DFT results

crystal & symmetry & system & method & remark & result & observed \\
\hline
TiWTe8 & P422 & -2.4% biaxial strain in the (001) plane & MACE-MPA-0 (machine-learned potential) & - & atomic volume 28.1 A^3/atom & - \\
L12 Ni3Pt & Pm-3m & - & DFT-PBE & - & net spin moment 0.59 μB/atom & saturation moment per atom = 0.38 μB (Cu3Au type (L1_2), ordered, annealed, ordered; extrapolated to 0 K) \\
rhombohedral SnGe$_{2}$C & R3m & - & MACE-MPA-0 (machine-learned potential) & - & lowest optical phonon frequency at Γ (imaginary shown as negative) 74.50 cm^-1 & - \\
monoclinic GaAl$_{7}$P$_{8}$ & Pm & +1% uniaxial strain along [010] & optB88-vdW & - & theoretical lowest direct bandgap 1.771 eV & - \\
tetragonal CuAgAl$_{2}$Se$_{4}$ & I$\bar{4}$ & +2% biaxial strain in the (001) plane & PBE0 & - & theoretical electronic band gap 2.80 eV & - \\
Ge9C & Cm & - & PET-MAD-S 1.6 (machine-learned potential) & - & G$_{H}$ 49.36 GPa; VRH Young's modulus 121.5 GPa; isotropic Poisson ratio (VRH) 0.231; Vickers hardness predicted by an empirical model 7.453 GPa; longitudinal sound velocity v$_{l}$ (polycrystalline) 5.089 km s⁻¹; S-wave velocity of the polycrystalline material 3.009 km s⁻¹ & - \\
tetragonal Ga$_{4}$NPAs$_{2}$ & I$\bar{4}$ & -1% biaxial strain in the (001) plane & DFT-PBEsol & - & atomic volume 18.4 A^3/atom & - \\
Sn2GeSi5 & R3m & -1% biaxial strain in the (100) plane & DFT-PBEsol & - & E$_{strain}$ 2.240 meV/atom; mean biaxial stress (tension positive) -1.572 GPa & - \\
monoclinic Cu$_{3}$In$_{5}$ & Pm & - & DFT-PBE & doubtful: it includes the strain energy of another functional's geometry & formation energy 0.10 eV/atom & - \\
rhombohedral MoSiC$_{2}$ & R3m & - & TPSS & - & density of states within about 0.2 eV of the Fermi energy 0.390 states/eV per atom; mean magnitude of the group velocity on the Fermi surface 3.104 10⁵ m/s & - \\
cubic WAg & Pm$\bar{3}$m & at 4 GPa & DFT (LDA) & - & theoretical electronic band gap 0.00 eV & - \\
VAsBr & - & 2D sheet, on the lattice of TaAsBr & DFT-PBEsol & - & mean nearest-neighbor separation 2.513 Å; thickness d from the bottommost to the topmost atom 3.143 Å; average V-site bond length (6 nearest neighbors) 2.533 Å & - \\
InAl2Sb2As & P3m1 & at 6 GPa & DFT (LDA) & - & theoretical lowest direct bandgap 0.665 eV & - \\
cubic perovskite CsCdF3 & Pm-3m & - & DFT-r2SCAN & doubtful & harmonic average of the effective mass of holes over crystal directions 1.084 m₀ & - \\
monoclinic Co$_{2}$Ag$_{2}$In$_{3}$Al$_{3}$ & Pm & -4.5% biaxial strain in the (001) plane & vdW-DF-C09 & - & atomic volume 17.3 A^3/atom & - \\
Pt2PdNiSi4 & Pm & -2.4% biaxial strain in the (100) plane & MACE-MPA-0 (machine-learned potential) & - & atomic volume 14.0 A^3/atom & - \\